Simulation summary

PBEsol run on delafossite silver gallate (R-3m), Sb replacing Ga, 1 in 7 (remark: doubtful: two programs disagree under PBEsol) finished: substitutional energy = 2.86 eV
OFR2 run on cubic intermetallic Nb6WAl (Pm-3), Ga replacing Al, 1 in 4 finished: substitutional energy = -0.07 eV
optPBE-vdW run on orthorhombic potassium mercury telluride (K2HgTe2) (Ibam), Se replacing Te, 1 in 12 (remark: doubtful: it includes the strain energy of another functional's geometry) finished: substitutional energy = -0.18 eV
r2SCAN+D3(BJ)-ATM run on trigonal intermetallic Ca3ZnAl3Sn2 (P31m), In replacing Sn, 1 in 12 finished: substitutional energy = 0.47 eV
PET-OMat-S (machine-learned potential) run on monoclinic ordered Ga0.5Al1.5BP3 (C2), Ge replacing P (next to 2 Al and 2 B), 1 in 18 finished: substitutional energy = 1.57 eV
r2SCAN run on Cr2NiB2 (Immm), Pt substituting for Ni, 1 in 7 finished: substitutional energy = 1.29 eV
HSE06 run on luzonite Cu3AsS4, Ge replacing As, 1 in 4 (remark: doubtful: it includes the strain energy of another functional's geometry) finished: substitutional energy = -0.70 eV
PBEsol run on triclinic Si5CGe4 (P1), P replacing Ge (site 4 of 4), 1 in 12 (remark: doubtful: this method may have relaxed the cell to another structure than the given one) finished: substitutional energy = -0.07 eV
PBEsol run on orthorhombic Ti5As2S (Pbam), Se replacing S, 1 in 4 finished: substitutional energy = 1.23 eV
r2SCAN+rVV10 run on powellite (calcium molybdenum oxide), Ga replacing Mo, 1 in 4 (remark: doubtful: it includes the strain energy of another functional's geometry) finished: substitutional energy = 8.13 eV
HSE06 run on CsCl-type VRu, Li replacing vanadium, 1 in 16 finished: substitutional energy = -1.48 eV
HSE06 run on Ge4SSe3 (P21), P substituting for S, 1 in 4 (remark: doubtful: it includes the strain energy of another functional's geometry) finished: substitutional energy = 1.62 eV
HSE06 run on rhombohedral potassium sodium yttrium chloride (KNa2YCl6) (R3), O replacing Cl (site 1 of 2), 1 in 18 finished: substitutional energy = 2.19 eV
LDA run on rhombohedral intermetallic MoNiAl10 (R-3), Pd replacing Ni, 1 in 4 (remark: doubtful: it includes the strain energy of another functional's geometry) finished: substitutional energy = -0.69 eV
AM05 run on monoclinic ordered Ba0.5Sr0.25Ca0.25Te (P2/m), Bi replacing Te (next to 3 Ba, 2 Ca and 1 Sr), 1 in 16 (remark: doubtful: it includes the strain energy of another functional's geometry) finished: substitutional energy = 2.67 eV
vdW-DF run on orthorhombic intermetallic Ca2CdBi2 (Cmc2_1), Zn replacing Cd, 1 in 6 (remark: doubtful: it includes the strain energy of another functional's geometry) finished: substitutional energy = 0.04 eV
r2SCAN run on hexagonal barium rhodium germanide (BaRh3Ge2) (P6/mmm), As replacing Ge, 1 in 12 finished: substitutional energy = -0.17 eV
SevenNet-l3i5 (machine-learned potential) run on monoclinic ordered Hg0.5Zn0.5S0.75Te0.25 (Pm), Br replacing S (site 3 of 6), 1 in 12 finished: substitutional energy = -0.43 eV
rVV10 run on rhombohedral palladium monotelluride (R-3m), Se replacing Te, 1 in 14 finished: substitutional energy = 0.14 eV
PBEsol run on monoclinic intermetallic La3Co2Ni4 (C2/m), Ba replacing La (site 2 of 2), 1 in 9 finished: substitutional energy = 1.38 eV
r2SCAN+rVV10 run on D019 Ti3In, Mn replacing Ti, 1 in 18 (remark: doubtful: the cells may be in different spin or electronic states, so their differences needn't come from the stated change) finished: substitutional energy = -0.06 eV
HSE06 run on beta-zinc diphosphide (P2_1/c), Pd replacing P (site 1 of 4), 1 in 32 finished: substitutional energy = 1.49 eV
MS0 run on cubic intermetallic Mn2CoAl (F-43m), Ga replacing Co, 1 in 8 (remark: doubtful: it includes the strain energy of another functional's geometry) finished: substitutional energy = 0.50 eV
HSE06 run on monoclinic calcium gallium oxide (CaGa4O7) (C2/c), Rh replacing Ga (site 2 of 2), 1 in 8 (remark: doubtful: it includes the strain energy of another functional's geometry) finished: substitutional energy = 5.19 eV